1. Fe₂BaH₆ in P6/mmm, no. 191, (101̄1)-oriented surface, film thickness 12.3 Å: r2SCAN E_surf 0.65 J/m^2
2. Sn₃RuY in I4mm, no. 107, (100)-oriented surface, film thickness 4.7 Å: r2SCAN (remark: doubtful: the cells may differ in a second way, such as a distortion that only some of them made, so their differences needn't come from the stated change) E_surf 0.78 J/m^2